1. amorphous In-Ga-Zn oxide (In:Ga:Zn = 2:3:1), O atom (bonded to 1 In, 1 Ga and 1 Zn; 1.94 Å from the defect) at interstitial H (charge +1; as a hydroxyl; nearest metals Ga at 2.5 Å, In at 2.6 Å, In at 2.6 Å, In at 2.8 Å and Zn at 3.2 Å): r²SCAN (remark: not checked against measurements; a learned potential made the glass; includes a lasting rearrangement of the glass; without the cell's charged background, about 0.2 eV higher per unit of positive charge; with the core hole its sign may differ) initial-state ΔBE(O 1s) vs. the O mean in the defect-free film 0.10 eV, initial-state ΔBE(O 1s) vs. the same atom without the defect 0.16 eV
2. (Zn, Ge) co-doped layered hexagonal AlN with 12.5% Zn and 12.5% Ge on the cation sites, layers held flat, stress-free, one quasi-random Al36Zn6Ge6N48 cell: HSE06 on r²SCAN+rVV10 geometries (remark: this method missed its lab check) calculated VBM–CBM gap (counting any defect levels) 2.65 eV
3. transition state of the gas-phase addition Mo((CH3)3CN)2(N(CH3)2)2 + BH3 → MoH(BH2NC(CH3)3)((CH3)3CN)(N(CH3)2)2, singlet path, step 2 of 2: ωB97X-D3(BJ) distance between the B and H atoms whose bond is broken in the reaction 2.02 Å, B-H MBO (bond broken on reaction) 0.14, Mo-H internuclear distance for the bond formed in going from reactants to products 1.73 Å, MBO of the Mo–H bond that forms in the reaction 0.78, B-N internuclear distance for the bond formed in going from reactants to products 1.41 Å, MBO of the B–N bond that forms in the reaction 1.21
4. a-Al2SiO5, reaction Si-O + HCl → Si-Cl + H-O of one molecule with one Si-O bond, at one 1.63 Å bond picked as typical, with the attacked Si bonded to 4 O, and the leaving O to 2 Si at an angle of 137° to the bond: rev-vdW-DF2 on r²SCAN+rVV10 geometries (remark: barely checked against measurements; a learned potential made the glass; other bonds change too; probably about 0.2 eV too low, to judge by coupled cluster on molecules; the search is unsure in glasses with a metal; includes a lasting rearrangement of the glass) transition state energy ETS (referenced to the free gas and pristine glass) 1.85 eV
5. amorphous multicomponent oxide with In, Ga and Zn cations in a mole ratio of 1:4:1, O atom (bonded to 1 In, 1 Ga and 1 Zn; 2.78 Å from the defect) at an O vacancy holding one H (charge -1; as H on metal; the missing O was bonded to 1 In and 2 Ga; nearest metals In at 1.8 Å, Ga at 1.8 Å, Ga at 2.4 Å, Ga at 3.2 Å and Ga at 3.3 Å): HSE06 on r²SCAN geometries (remark: such values missed their lab check; a learned potential made the glass; metals trap two of the electrons, and in HSE06 such forms are almost never as stable as charge +1) ¹⁷O NMR quadrupolar coupling parameter C_Q 5.85 MHz
6. rutile tin dioxide, Co_Sn, net spin 2 μB at charge +1 and 1 μB at charge 0: HSE (remark: the spin is unsure) (1+/0) CTL above the VBM 0.14 eV, donor ionization energy (1+/0) 2.72 eV
7. amorphous Ga2O3, Ga atom (neighbours O at 1.84, 1.88, 1.96, 1.96 and 2.02 Å; nearest metal Ga at 2.97 Å; 2.41 Å from the defect) at interstitial H (charge +1; as a hydroxyl; nearest metals Ga at 2.4 Å, Ga at 2.4 Å, Ga at 2.5 Å, Ga at 2.5 Å and Ga at 2.6 Å): HSE06 on r²SCAN geometries (remark: such values missed their lab check; a learned potential made the glass) ⁷¹Ga C_Q 16.5 MHz, electric field gradient asymmetry parameter 0.65
8. perovskite SrZrO3 with 1 Mg for Sr in 8 formula units, stress-free, space group Pm, pseudocubic axes a ≤ b ≤ c: PBEsol on r²SCAN+rVV10 geometries (remark: this method missed its lab check) clamped-ion permittivity ε∞,a 4.66, high-frequency dielectric constant along b 4.60, optical dielectric constant along the c axis 4.59
9. amorphous multicomponent oxide with In, Ga and Zn cations in a mole ratio of 1:3:2, Zn atom (bonded to 4 O; 3.45 Å from the defect) at an O vacancy (charge 0; the missing O was bonded to 2 In and 1 Ga; nearest metals In at 1.3 Å, In at 1.8 Å, Ga at 2.9 Å, Zn at 3.3 Å and Zn at 3.5 Å): r²SCAN (remark: such values missed their lab check; a learned potential made the glass) C_Q(⁶⁷Zn) 23.3 MHz, electric field gradient asymmetry parameter 0.19
10. interstitial H near the interface of Si2N2O on Si(001), 4.5 Å into the amorphous Si2N2O from interface 2, bonded to 1 N at charge +1, bonded to 1 N at charge -1: HSE (remark: one site in one model; shallow levels aren't counted; its depth differs with its charge) defect charge stable across the Si bandgap 1 e
11. amorphous Ga-Zn mixed oxide with a molar Ga-to-Zn ratio of 5:1, Ga atom (bonded to 4 O; 3.23 Å from the defect) at an O vacancy holding one H (charge -1; as H on metal; the missing O was bonded to 3 Ga; nearest metals Ga at 1.6 Å, Ga at 1.7 Å, Ga at 2.2 Å, Ga at 3.2 Å and Ga at 3.3 Å): r²SCAN (remark: such values missed their lab check; a learned potential made the glass; metals trap two of the electrons; the sign means little, as η is near 1) ⁷¹Ga C_Q -20.8 MHz, electric field gradient asymmetry parameter 0.95
12. hydroxylated monoclinic ZrO2(-111) surface (4.5 bridging OH/nm²), surface O atom (bonded to H and Zr, and to C of the adsorbate; 0.4 Å above the adsorbate-free surface's top heavy atom) beside intact adsorbed benzaldehyde, coverage 0.75 per nm²: r²SCAN on r²SCAN+rVV10 geometries (remark: a bond of the surface opens) atoms-in-molecules (AIM) charge on O in the ground state -1.21 e, Bader charge on O in the core-hole state, including the charge of the hole -0.79 e
13. HfO2 on Si(001), O atom (bonded to 1 H at 0.97 Å, 1 Si at 1.76 Å and 1 Hf at 2.22 Å; bonded to the added H; 0.8 Å into the amorphous HfO2 from the interface) at an O vacancy with added H (charge +3; 0.5 Å into the amorphous HfO2 from the interface) in a stack: HSE06 ΔSCF (remark: atoms' shifts narrowly missed their lab check; one small model of the interface; includes a wider rearrangement of the stack; atoms move off their sites; the passivant doesn't stay bonded at the defect) core-level shift (CLS) of O 1s from its mean binding energy inside the pristine (defect-free) amorphous HfO2 3.28 eV
14. K substituted at the Cu position in non-crystalline Cu50Ta50, mean over sites: PBEsol on r²SCAN geometries (remark: not checked against measurements; a learned potential made the glass; only 2 sites gave a value) substitution energy relative to bulk K and bulk Cu 5.03 eV
15. bixbyite In2O3 (Ia-3), Y on In's site, C2-symmetric In site, charge +2: HSE06 (partly with r²SCAN force constants) + T-matrix (remark: not checked against measurements; the defect's scattering is probably a little low; a charged defect's resonance can depend on the cell's size) lowest phonon resonance frequency (sharp or broad resonance) in the scattering phase shifts 4.6 THz
16. amorphous In-Zn mixed oxide with a molar In-to-Zn ratio of 1:1, Zn atom (neighbours O at 1.93, 1.96 and 2.11 Å; H at 1.70 Å; nearest metal Zn at 2.62 Å; 1.7 Å from the defect) at interstitial H (charge -1; as H on metal; nearest metals Zn at 1.7 Å, Zn at 1.7 Å, Zn at 2.1 Å, In at 3.4 Å and Zn at 3.5 Å): r²SCAN (remark: not checked against measurements; a learned potential made the glass; usually not the lowest form at this charge; includes a lasting rearrangement of the glass; without the cell's charged background, about 0.2 eV higher per unit of positive charge; with the core hole its sign may differ) initial-state ΔBE(Zn 1s) vs. the Zn mean in the defect-free film 0.68 eV, initial-state ΔBE(Zn 1s) vs. the same atom without the defect 0.39 eV
17. amorphous SiOCN with 11% H (modelled as Si40O40N18C10H14), one NO molecule, at one cell's bottleneck, in a ring of 8 Si, 2 C, 1 N and 5 O atoms, centred 1.96 Å from the nearest atom of the undisturbed glass, closest contact N to H 2.33 Å: transition-state theory on r²SCAN+rVV10 (remark: not checked against measurements; the glass is a bond-switching model; the search can miss sites where the gas takes an electron or reacts; uncertain by an order of magnitude or more; a real film may be far more permeable) cell-specific log10 permeability (mol/(m s Pa), dilute gas, T = 200 °C) -23.9, cell-specific log10 permeability (mol/(m s Pa), dilute gas, T = 400 °C) -21.4
18. NbSi2 (P6222), Ru migration by the interstitial mechanism: PBEsol on r²SCAN geometries (remark: not checked against measurements) activation energy for migration in the [001] direction 1.73 eV, 3D migration barrier 1.80 eV, dissolution energy of Ru at the rate-limiting saddle point (reference: bulk ruthenium) 4.37 eV
19. bare Si(111) reconstructed 2×2 with adatoms and rest atoms, O atom (bonded to C, and to Si of the surface) of intact adsorbed acetic acid, coverage 0.65 per nm²: r²SCAN on r²SCAN+rVV10 geometries (remark: the real surface's full reconstruction is left out; at best metastable, as a reacted form is lower; a bond of the surface opens) atoms-in-molecules (AIM) charge on O in the ground state -1.39 e, Bader charge on O in the core-hole state, including the charge of the hole -0.83 e, change in adsorbate Bader electron population from the ground state to the core-hole state (overestimates electron transfer) 0.34
20. rhodium silicide (Pnma, no. 62), V_Si–C complex: RPBE on rescaled r²SCAN geometries (remark: not checked against measurements) base-10 logarithm of the number of vacancies per host atom needed to bind half of the carbon atoms at 100 °C -26.1, base-10 logarithm of the number of vacancies per host atom needed to bind half of the carbon atoms at 400 °C -14.7, base-10 logarithm of the number of vacancies per host atom needed to bind half of the carbon atoms at 800 °C -9.5
21. amorphous Ga-Zn mixed oxide with a molar Ga-to-Zn ratio of 1:1, O atom (bonded to 2 Ga and 1 Zn; 2.62 Å from the defect) at interstitial H (charge -1; as H on metal; nearest metals Ga at 1.5 Å, Zn at 2.8 Å, Zn at 2.9 Å, Ga at 3.1 Å and Ga at 3.2 Å): r²SCAN (remark: such values missed their lab check; a learned potential made the glass; usually not the lowest form at this charge) ¹⁷O NMR quadrupolar coupling parameter C_Q 5.09 MHz, electric field gradient asymmetry parameter 0.25
22. Ti(OiPr)4 adsorbed on bare β-Si3N4(0001), coverage 0.67 per nm², intact: r²SCAN+rVV10 (remark: the surface is metastable, as it has a lower form) surface preparation energy (distortion to the adsorption geometry) 1.35 eV, deformation energy of the adsorbate 2.77 eV, interaction energy of the deformed adsorbate and surface -10.36 eV, ΔEc,nl on adsorption (nonlocal dispersion term) -1.18 eV
23. clean TiN(100), C atom (in C4H10Ga; bonded to 2 H, C and Ga; one of 2 alike) of the adsorbed product of the step GaEt3 → GaEt2* + Et*, coverage 0.86 per nm²: r²SCAN+rVV10 (remark: the product may have lower forms) d_min(C–H) 1.09 Å, largest bond length d(C–H) 1.11 Å, r(C-C) 1.53 Å, C–Ga bond length 2.02 Å, height above the topmost non-hydrogen atom of the adsorbate-free surface 2.9 Å
24. amorphous multicomponent oxide with In, Ga and Zn cations in a mole ratio of 1:3:6, O atom (bonded to 1 Ga and 3 Zn; 2.67 Å from the defect) at an O vacancy with one H 2.9 Å away (charge -1; as H on metal; the missing O was bonded to 1 Ga and 2 Zn; the metals nearest to the vacant site are Ga at 1.5 Å, Zn at 1.7 Å, Zn at 1.8 Å, Zn at 2.7 Å and Ga at 3.3 Å): HSE06 on r²SCAN geometries (remark: such values missed their lab check; a learned potential made the glass; metals trap two of the electrons, and in HSE06 such forms are almost never as stable as charge +1) ¹⁷O NMR quadrupolar coupling parameter C_Q 3.63 MHz
25. Zn2SnO4 (P4122) with Zr on 6.25% of the Zn sites (1.5×10²¹ cm⁻³), periodic array of neutral dopants, site beside 6 O, at the undoped r2SCAN lattice, site symmetry 2, no spin-orbit coupling: r²SCAN (remark: not checked against measurements; another form is close in energy, and other methods may prefer it) Fermi level position above the CBM (pristine host, same electron density, compensating jellium) 1.934 eV
26. hydroxylated α-cristobalite SiO2(101) (single silanols, 4.9 OH/nm²), band of the symmetric C-H stretch of CH3 bonded to Si (3 modes per cell) at the reacting site after the step O-H* + SiMe3(NMe2) → O-SiMe3* + HNMe2, 1.6 nm² cell: rev-vdW-DF2 (remark: such values missed their lab check in r2SCAN+rVV10; the product may have lower forms) intensity-weighted average harmonic wavenumber 2928 1/cm
27. amorphous In-Ga mixed oxide with a molar In-to-Ga ratio of 2:1, O atom (bonded to 4 In; 3.65 Å from the defect) at an O vacancy (charge 0; the missing O was bonded to 2 In and 2 Ga; nearest metals Ga at 1.6 Å, In at 2.1 Å, Ga at 2.2 Å, In at 2.4 Å and Ga at 3.4 Å): HSE06 on r²SCAN geometries (remark: such values missed their lab check; a learned potential made the glass; the structure isn't a minimum in HSE06; the sign means little, as η is near 1) ¹⁷O NMR quadrupolar coupling parameter C_Q -2.52 MHz
28. gas-phase oxidative addition of SiH2Cl2 to the N,N'-dimethylacetamidinate complex Ir(Me-amd)(CO), forming Ir(Me-amd)(SiH2Cl)Cl(CO), Me-amd: N,N'-dimethylacetamidinate: ωB97X-D3(BJ) Ir partial charge in the first reactant (Hirshfeld scheme) 0.06 e, second reactant's reacting Si–Cl bond length 2.04 Å, Mayer's bond order for the reacting silicon-chlorine bond in the second-listed reactant 1.18, Hirshfeld charge of the silicon atom in the second reactant 0.35 e
29. gaseous Mo(MeCp)(CO)(NO), name: carbonyl(methylcyclopentadienyl)(nitrosyl)molybdenum: binary-encounter-Bethe (BEB) theory on G0W0 levels//ωB97X-D3(BJ) (remark: not checked against measurements) electron-impact ionization rate constant (Maxwellian EEDF, Te = 2 eV) 1.6e-15 m³/s, electron-impact ionization rate constant (Maxwellian EEDF, Te = 3 eV) 9.2e-15 m³/s, electron-impact ionization rate constant (Maxwellian EEDF, Te = 5 eV) 4.6e-14 m³/s, electron-impact ionization rate constant (Maxwellian EEDF, Te = 10 eV) 2.1e-13 m³/s
30. clean Mo(100) surface after addition of 2.5 N/nm², recoil ejection of N from the surface, kick along the outward normal to the N atom, which has 5 N-Mo bonds to the surface and is outermost, 0.79 nm² cell at 0 K, one trajectory after a recoil of 7.974 eV: r²SCAN molecular dynamics ΔE_pot(t = 5.28 fs) 1.34 eV, ΔE_pot(t = 11.43 fs) 3.73 eV, ΔE_pot(t = 18.12 fs) 5.67 eV, ΔE_pot(t = 30 fs) 6.85 eV, ΔE_pot(t = 46.42 fs) 7.22 eV, ΔE_pot(t = 68.87 fs) 7.43 eV
31. gaseous Sb(SiH3), name: (silyl)antimony: G0W0@ωB97X-D3(BJ)//ωB97X-D3(BJ) (remark: not checked against measurements) EB of occupied level 1 (numbered from the HOMO, degenerate levels grouped) 8.7 eV, EB of occupied level 2 (numbered from the HOMO, degenerate levels grouped) 9.4 eV, EB of occupied level 3 (numbered from the HOMO, degenerate levels grouped) 10.0 eV, EB of occupied level 4 (numbered from the HOMO, degenerate levels grouped) 12.7 eV, EB of occupied level 5 (numbered from the HOMO, degenerate levels grouped) 15.1 eV, EB of occupied level 6 (numbered from the HOMO, degenerate levels grouped) 16.6 eV
32. the reaction 1/3 [CuI]3(g) + 1/2 H2(g) → Cu(s) + HI(g): ωB97M-V with measured sublimation enthalpies (remark: this method missed its lab check) ΔH_rxn(298 K) 0.29 eV